Calculated properties

Co$_6$BSiGe in P-6 / DFT-r2SCAN (remark: doubtful) / Co$_6$BSi$_2$–Co$_6$BGe$_2$ mixing energy (P-62m endmembers as reference) 0.911 meV atom⁻¹